RbBaBi (P-62m) / DFT (r2SCAN) / ΔHf -0.8 eV/atom
K3NaSn4O6 (R3) / r2SCAN+rVV10 / ΔHf -1.6 eV/atom
MnTeO4 (P2/c) / hybrid DFT (HSE06) / ΔHf -1.3 eV/atom
Sc3Pt2AuSiSb2 (Imm2) / DFT (r2SCAN) / ΔHf -1.1 eV/atom
NaGaSi3As2 (R3m) / DFT (r2SCAN) / ΔHf -0.3 eV/atom
Fe5O8 (Cmc2_1) / DFT (r2SCAN) / ΔHf -1.6 eV/atom
Tl2Ta3NbO11 (C2/c) / DFT (r2SCAN) / ΔHf -2.7 eV/atom
CaAu2O4 (I4_1/a) / r2SCANh / ΔHf -1.2 eV/atom